Calculated properties

Crystal & System & Functional & Remark & Result \\
\hline
clean GaN(0001)-2×2 with Ga adatoms & reaction Zn(C2H5)2(g) → ZnC2H5* + C2H5* (dissociative adsorption; ZnC2H5 goes to the Ga rest atom and C2H5 to the Ga adatom) at an adatom and the nearest rest atom (bare Ga and bare Ga), 1.05 nm² cell & HSE06-D3(BJ)//r2SCAN+rVV10 & not checked against measurements; one fragment hasn't reached its own site; other bonds change too & reaction energy ΔE, separated reactants → product -2.27 eV \\
CHCCCHCHO* → CHCCCHCO* + H* on Ir(100) & - & rev-vdW-DF2 & not checked against measurements & ΔE of reaction with adsorbates at infinite separation -0.30 eV \\
surface reaction Al(Me-amd)Cl2* ⟶ AlCl2* + Me-amd* on an Al-terminated Ni2Al3(10-11) slab & Me-amd: N,N'-dimethylacetamidinate & r2SCAN+rVV10//rev-vdW-DF2 & this method puts whole depositions too far uphill & ΔE of reaction with adsorbates at infinite separation 0.36 eV \\
O transfer from adsorbed MoOCl to the Mo/Si-terminated tetragonal MoSi2(110) surface to give MoCl* and O* & - & optB88-vdW//rev-vdW-DF2 & this method puts whole depositions too far uphill & ΔE of reaction with adsorbates at infinite separation 0.71 eV \\
HCl* → Cl* + H* on Al-terminated D0₂₃-ZrAl3(110) & - & rev-vdW-DF2 & not checked against measurements & ΔE of reaction with adsorbates at infinite separation -1.85 eV \\
HCHO* → HCO* + H* on Ru(0001) precovered with 5.9 CH3/nm² & in-plane cell area 1.02 nm² & RPBE//rev-vdW-DF2 & not checked against measurements; an adsorbed state may be short-lived & ΔE of reaction with adsorbates at infinite separation -0.72 eV \\
the reaction CHCHCHCHC* → CCHCHCHC* + H* on Pt(111) & - & r2SCAN+rVV10//rev-vdW-DF2 & not checked against measurements & ΔE of reaction with adsorbates at infinite separation -0.11 eV \\
the reaction Al(acac)(CH3)2* → Al(CH3)2* + acac* on Cu(111) & acac: acetylacetonate & rev-vdW-DF2 & this method puts whole depositions too far uphill & ΔE of reaction with adsorbates at infinite separation 1.52 eV \\
Ge(111) with one H on each top Ge atom & etch step (*Ge)GeCl3 + Cl(g) → *Ge• + GeCl4(g) (Cl• breaking the last Ge-Ge back bond; once the site has reacted with 2 HCl), surface area of 1.25 nm² per cell & r2SCAN+rVV10 & not checked against measurements; its electronic state is in doubt; without the halogen atom's spin-orbit coupling & reaction energy from the separated reactants to the separated products -1.98 eV; reaction energy before product desorption, relative to the separated reactants -2.35 eV \\
Ta(CH3)(NH2)Cl2* decomposition to Ta(CH3)Cl2* and NH2* over the N-terminated (10-11) facet of epsilon-TaN & - & optB88-vdW//rev-vdW-DF2 & this method puts whole depositions too far uphill & ΔE of reaction with adsorbates at infinite separation -0.59 eV \\
H-passivated Ge(001)-(2×1) & reaction H* + H* → H2(g) (recombinative desorption) at facing atoms of two dimer rows (Ge-H and Sn-H), A = 2.56 nm² per surface cell & r2SCAN+rVV10 & not checked against measurements & energy of reaction to the separated products 1.34 eV; reaction energy ΔE before by-product desorption, products adsorbed 1.31 eV; energy required to desorb the gaseous product 0.03 eV \\
the reaction SiHCl3* → SiHCl2* + Cl* on Ni-terminated δ-Ni2Si(100) (axes b < a < c) precovered with 5.7 CO per nm² & 1.05 nm² cell & rev-vdW-DF2 & not checked against measurements; the layer rearranges into a higher form than its reference, and a lower one may exist; it may split as it lands & ΔE of reaction with adsorbates at infinite separation -0.71 eV \\
dissociation of adsorbed SiF2CH3 into adsorbed CH3 and SiF2 on Si/Ti-terminated C54-TiSi2(131) (axis setting a < b < c) & - & RPBE//rev-vdW-DF2 & not checked against measurements & ΔE of reaction with adsorbates at infinite separation 0.28 eV \\
B/P co-doped amorphous silica (3 B and 2 P per 14 Si, Si28B6P4O75 supercell) & reaction Si-O + HCl → Si-Cl + H-O of one molecule with one Si-O bond, at one Si–O–B site with a 140° angle, chosen for a low-energy product, scissile bond 1.6 Å, 4 O on the attacked Si, 1 B and 1 Si on the leaving O & r2SCAN+rVV10 & this method missed its lab check on reaction energies; the glass is a bond-switching model & reaction energy relative to the gas-phase molecule and the pristine glass (negative = exothermic) -0.30 eV \\
Pd(111) at a terrace loading of 3.8 Cl/nm² & etch step *PdCl + *Cl → PdCl2(g) (the Pd is an adatom, and takes Cl from the terrace), surface area of 1.05 nm² per cell & RPBE//r2SCAN+rVV10 & not checked against measurements; its electronic state is in doubt & E_rxn to the adsorbed product state -0.41 eV; reaction energy to the most stable adsorbed product state found -0.57 eV \\
bare GaP(110) & etch step *PH2 + *PH → *P + PH3(g) (PH3 forming from PH2 and a neighbouring PH; once the site has reacted with 3 HBr), 1.25 nm² cell & rev-vdW-DF2//r2SCAN+rVV10 & not checked against measurements; the initial surface may have a lower form; the product's form varies between like surfaces & ΔE_r (final state: separated products) 1.90 eV; reaction energy with the products still on the surface, before desorption 1.06 eV \\
Re(0001) at a terrace loading of 3.8 O/nm² & etch step *ReO2 + *O → ReO3(g) (the Re is an adatom, and takes O from the terrace), surface area of 1.05 nm² per cell & r2SCAN+rVV10 & not checked against measurements; the open-shell product is less sure & net reaction energy after product desorption 5.42 eV; E_des(product) 4.68 eV; E_des of the product from its lowest-energy adsorbed state found 4.92 eV \\
the reaction Al(CH3CH(CH2)CH3)2* + RuF5* → Al(CH3CH(CH2)CH3)2F* + RuF4* on Al/Ru-terminated RuAl(110) & - & rev-vdW-DF2 & this method puts whole depositions too far uphill & ΔE of reaction with adsorbates at infinite separation -1.58 eV \\
dissociation of adsorbed Al(CH3CH(CH2)CH3) into adsorbed Al and adsorbed CH3CH(CH2)CH3 on the Al-terminated NiAl(100) surface & - & optB88-vdW//rev-vdW-DF2 & this method puts whole depositions too far uphill & ΔE of reaction with adsorbates at infinite separation -0.27 eV \\
(10-14) MgCl2 surface & ligand transfer Cl* + Hacnac → acnac* + HCl (acnac = 4-iminopent-2-en-2-olate), which hands acnac to a top Mg atom (originally bonded to 5 Cl), surface area of 1.56 nm² per cell & r2SCAN+rVV10 & not checked against measurements; the product has a lower form & reaction energy from the separated reactants to the separated products 0.55 eV; E_des(product) 0.49 eV \\
otherwise H-terminated Ge(001)-(2×1) with one Ga atom as the dimer partner of the first atom & reaction Cl* + H* → HCl(g) (recombinative desorption) at neighbouring atoms of two dimers in one row (Ge-Cl and Ge-H), Ga not H-terminated, 2.56 nm² slab cell & rev-vdW-DF2//r2SCAN+rVV10 & not checked against measurements & energy of reaction to the separated products 1.75 eV \\
GaF3 (amorphous) & ligand transfer F* + TiCl4 → Cl* + TiFCl3, which hands Cl to a top Ga atom (originally bonded to 5 F), surface area of 1.39 nm² per cell & r2SCAN+rVV10 & not checked against measurements; one site of one small amorphous model & reaction energy from the separated reactants to the separated products -0.57 eV; reaction energy before product desorption, relative to the separated reactants -1.20 eV; E_des(product) 0.63 eV \\
hydroxylated alpha-Al2O3 (0001) surface with 15.3 bridging OH groups per square nanometre & reaction O-H* + O-SiH(NMe2)2* → (O)2SiH(NMe2)* + HNMe2 (later ligand exchange; following O-H* + SiH(NMe2)3 → O-SiH(NMe2)2* + HNMe2; the grafted Si is bonded to one O of the surface), A = 1.37 nm² per surface cell & RPBE//r2SCAN+rVV10 & not checked against measurements; other bonds change too & energy of reaction to the separated products -0.29 eV \\
bond-breaking step that turns adsorbed CH3CH2CH2 into adsorbed CH3CHCH2 plus hydrogen adatom on Hf/N-terminated HfN(100) & - & rev-vdW-DF2 & not checked against measurements & ΔE of reaction with adsorbates at infinite separation 0.34 eV \\
Mo(NH3)P* dissociation to MoP* + NH3* on β-Mo2N(001) (Mo/N termination) & - & RPBE//rev-vdW-DF2 & this method puts whole depositions too far uphill; the program warned about an electronic state & ΔE of reaction with adsorbates at infinite separation 0.34 eV \\
otherwise unpassivated InN(11-20) surface & reaction OH* → O* + H* (decomposition of an adsorbed fragment; the group's H moves to a surface N atom that is three or more bonds from its site, and its O atom bonds to a surface In atom that is two bonds from its site) at two bonded surface atoms (In-OH and N-H), A = 1.40 nm² per surface cell & r2SCAN+rVV10 & not checked against measurements; the reference surface relaxed to a lower form & Δ_rE 0.50 eV \\
bare monoclinic HfO2(-111) & reaction TiCl3* → TiCl2* + Cl* (further dissociation; following TiCl4 → TiCl3* + Cl*; the grafted Ti is bonded to two O of the surface), 1.31 nm² cell & r2SCAN+rVV10 & not checked against measurements & Δ_rE -0.11 eV \\
diamond(111), with one H on each top C atom & etch step (*C)3CH + NF2(g) → (*C)3C• + NHF2(g) (NF2• taking H), 0.88 nm² cell & HSE06-D3(BJ)//r2SCAN+rVV10 & not checked against measurements & reaction energy from separated reactants to separated products 1.14 eV; energy of the adsorbed products relative to the separated reactants 0.76 eV; E_des of the gaseous product 0.38 eV \\
hydroxylated bixbyite Y2O3(111) with 3.1 bridging OH/nm² & reaction O-H* + O-Y(C5H5)2* → (O)2Y(C5H5)* + CpH (later ligand exchange; following O-H* + YCp3 → O-Y(C5H5)2* + CpH; the grafted Y is bonded to one O and one OH of the surface), A = 1.94 nm² per surface cell & r2SCAN+rVV10 & not checked against measurements & energy of reaction to the separated products 1.60 eV; reaction energy to separated products at the most favourable site found 1.48 eV; reaction energy ΔE before by-product desorption, products adsorbed 1.68 eV \\
elementary step AlCl3I* → AlCl2I* + Cl* on the Al/Cu-terminated θ-CuAl2(101) surface & - & optB88-vdW//rev-vdW-DF2 & this method puts whole depositions too far uphill & ΔE of reaction with adsorbates at infinite separation -0.49 eV \\
HCHO* → CH2* + O* on Rh(111) precovered with 3.0 PF3/nm² & in-plane cell area 1.01 nm² & rev-vdW-DF2 & not checked against measurements & ΔE of reaction with adsorbates at infinite separation -0.24 eV \\
SiOCN (amorphous, 11 at% H, model formula Si40O40N18C10H14) & reaction Si-C + HBr → Si-Br + H-C of one molecule with one Si-C bond, local environment of one typical 1.86 Å bond: 2 O, 1 N and 1 C around the attacked Si, 2 H and 2 Si around the departing C, with angles of 109°, 110° and 112° to the bond at the latter & r2SCAN+rVV10 & this method missed its lab check on reaction energies; the glass is a bond-switching model & reaction energy relative to the gas-phase molecule and the pristine glass (negative = exothermic) -0.08 eV \\